formula & space group & system & theory & result \\
\hline
orthorhombic ordered Ta0.5Nb0.5W2 & #35 & - & PBEsol+SOC & mean density of states in a window of roughly ±0.2 eV centred on EF 0.494 states/eV per atom \\
AlBNP & Pmm2 & +2.4% uniaxial strain along [001], other dimensions held & HISS & mean density of states in a window of roughly ±0.2 eV centred on EF 0.145 states/eV per atom \\
BeSn4SSe4 & R3m & on the lattice of BeZn4SSe4 & r2SCAN+SOC & mean density of states in a window of roughly ±0.2 eV centred on EF 0.374 states/eV per atom \\
SnCd2SSe2 & P3m1 & - & PBEsol & mean density of states in a window of roughly ±0.2 eV centred on EF 0.104 states/eV per atom; arithmetic mean of the Voigt and Reuss shear moduli 28.83 GPa; Hill-averaged Young's modulus 75.85 GPa; c11 107.1 GPa; c12 49.23 GPa; c13 52.02 GPa \\
tetragonal molybdenum digermanide & - & -0.8% uniaxial strain along [001] & WC & mean density of states in a window of roughly ±0.2 eV centred on EF 0.213 states/eV per atom; avg. Fermi velocity vF 3.916 10⁵ m/s \\
trigonal Ti2TaW2N5 & #156 & - & r2SCAN+SOC & mean density of states in a window of roughly ±0.2 eV centred on EF 0.411 states/eV per atom \\
cubic Pd3In & #221 & -1% uniaxial strain along [001] & TPSS & mean density of states in a window of roughly ±0.2 eV centred on EF 0.814 states/eV per atom; avg. Fermi velocity vF 3.527 10⁵ m/s; energy relative to the unstrained structure 0.231 meV atom⁻¹; uniaxial normal stress (compression negative) -0.438 GPa \\
Sc3Ru2Tl & P4/mmm & - & SG4 & mean density of states in a window of roughly ±0.2 eV centred on EF 0.464 states/eV per atom; arithmetic mean of the Voigt and Reuss shear moduli 51.74 GPa; Hill-averaged Young's modulus 134.7 GPa; c11 217.9 GPa; c12 70.52 GPa; c13 86.50 GPa \\
tetragonal TiMoRu3Ir3 & #99 & - & PBEsol & mean density of states in a window of roughly ±0.2 eV centred on EF 0.806 states/eV per atom; arithmetic mean of the Voigt and Reuss shear moduli 171.7 GPa; Hill-averaged Young's modulus 437.0 GPa; c11 468.9 GPa; c12 253.2 GPa; c13 244.1 GPa \\
monoclinic HfZr2S3Te3 & #8 & - & r2SCAN+D3(BJ) & mean density of states in a window of roughly ±0.2 eV centred on EF 0.154 states/eV per atom \\
tetragonal HfZr2Cu & #123 & -0.8% biaxial strain in the (001) plane & PBEsol & mean density of states in a window of roughly ±0.2 eV centred on EF 0.747 states/eV per atom; avg. Fermi velocity vF 2.930 10⁵ m/s; energy relative to the unstrained structure 1.091 meV atom⁻¹; direction-averaged in-plane stress σip (positive for tension) -1.085 GPa \\
Mg5PdAl & P4/mmm & - & PBEsol & mean density of states in a window of roughly ±0.2 eV centred on EF 0.336 states/eV per atom \\
MnNiO2 & Cmmm & at 4 GPa & LDA & mean density of states in a window of roughly ±0.2 eV centred on EF 0.732 states/eV per atom; spin polarisation near the Fermi level 13.12 %; max. atomic spin moment ms 3.797 μB \\
rhombohedral Hf2V3Cu & #166 & - & PBEsol & mean density of states in a window of roughly ±0.2 eV centred on EF 1.084 states/eV per atom; arithmetic mean of the Voigt and Reuss shear moduli 69.18 GPa; Hill-averaged Young's modulus 181.7 GPa; c11 239.9 GPa; c12 128.2 GPa; c13 107.0 GPa \\
tetragonal MoRh2Al & #139 & - & PBEsol & mean density of states in a window of roughly ±0.2 eV centred on EF 0.947 states/eV per atom; avg. Fermi velocity vF 2.633 10⁵ m/s; spin polarisation near the Fermi level -1.96 %; arithmetic mean of the Voigt and Reuss shear moduli 73.29 GPa; Hill-averaged Young's modulus 200.0 GPa; c11 288.9 GPa \\
Mo2GaC MAX phase & - & +2% biaxial strain in the (0001) plane, other dimensions held & LDA (VWN) & mean density of states in a window of roughly ±0.2 eV centred on EF 0.610 states/eV per atom \\
monoclinic Zr2CoGe & #11 & - & AM05 & mean density of states in a window of roughly ±0.2 eV centred on EF 0.978 states/eV per atom \\
tetragonal Zr2Ru & #139 & - & vdW-DF3-opt1 & mean density of states in a window of roughly ±0.2 eV centred on EF 0.929 states/eV per atom; avg. Fermi velocity vF 3.474 10⁵ m/s \\
tetragonal Pt4CuAl3 & #123 & on the lattice of Ni4CuAl3 & TM & mean density of states in a window of roughly ±0.2 eV centred on EF 0.336 states/eV per atom \\
Mg2Y3Sc & P4/mmm & - & r2SCAN & mean density of states in a window of roughly ±0.2 eV centred on EF 1.368 states/eV per atom \\
tetragonal ordered ZrIn0.5Al0.5 & #123 & +0.5% biaxial strain in the (100) plane & PBEsol & mean density of states in a window of roughly ±0.2 eV centred on EF 0.690 states/eV per atom; avg. Fermi velocity vF 4.024 10⁵ m/s; energy relative to the unstrained structure 0.588 meV atom⁻¹; direction-averaged in-plane stress σip (positive for tension) 0.961 GPa \\
trigonal Ga4N3As & #156 & -3% uniaxial strain along [1-100] & r2SCAN+SOC & mean density of states in a window of roughly ±0.2 eV centred on EF 0.100 states/eV per atom; energy relative to the unstrained structure 7.356 meV atom⁻¹; uniaxial normal stress (compression negative) -5.735 GPa \\
tetragonal Zr2N & #141 & +3% biaxial strain in the (001) plane & HSEsol & mean density of states in a window of roughly ±0.2 eV centred on EF 0.365 states/eV per atom; energy relative to the unstrained structure 33.80 meV atom⁻¹; direction-averaged in-plane stress σip (positive for tension) 10.47 GPa \\
orthorhombic Sc2ZrN3 & #71 & -1% uniaxial strain along [010] & r2SCAN & mean density of states in a window of roughly ±0.2 eV centred on EF 0.185 states/eV per atom; energy relative to the unstrained structure 1.618 meV atom⁻¹; uniaxial normal stress (compression negative) -4.604 GPa \\